Formula	Case	Functional	Remark	Log10 of the net rate per site in s⁻¹, ignoring competing reactions (150 °C)	Log10 of the net rate per site in s⁻¹, ignoring competing reactions (250 °C)	Log10 of the net rate per site in s⁻¹, ignoring competing reactions (350 °C)
amorphous SiO2 with 4.1 OH per nm²	reaction O-[C5H13O2Si]* + Ru(EtCp)(dmpd) → O-Ru(EtCp)* + [C5H13O2Si]dmpd (Ru(EtCp)(dmpd) = (2,4-dimethylpentadienyl)(ethylcyclopentadienyl)ruthenium) at a full inhibitor layer of trimethoxy(propyl)silane (bound by Si(nPr)(OMe)3 + H* → SiC5H13O2* + CH4O; 2.8 per nm²), 1.45 nm² cell, gas at 10 Pa	transition-state theory on rev-vdW-DF2//r2SCAN+rVV10	not checked against measurements; a structure isn't fully relaxed; from a constrained structure, not a true saddle; one patch of a glass that a learned potential made; the final products' energy is unknown; the slab has a lower form; with estimated vibrations	-61.8	-50.3	-42.5